Task: estimate the r2SCAN+rVV10 result for a slab model of the monoclinic ZrO2 (-111) surface (P21/c, free-standing, 5 cation layers) (uncapped, biaxial strain: -1.5%) (remark: not checked against measurements).
Answer: σ_11 for bulk material strained to match the film (axis 1 along the 6.66 Å in-plane cell edge, tension positive) -6.00 GPa, tension-positive in-plane stress of the strain-matched bulk at right angles to the 6.66 Å cell edge -7.05 GPa, magnitude of the in-plane shearing stress parallel to the cell's 6.66 Å side in a bulk crystal under identical strain 0.86 GPa, in-plane surface stress τ in the direction of the 6.66 Å cell vector (positive in tension) 3.51 N/m, surface stress σ_s perpendicular to the 6.66 Å cell vector (negative if compressive) 2.20 N/m and magnitude of the surface shear stress along the 6.66 Å cell edge 0.14 N/m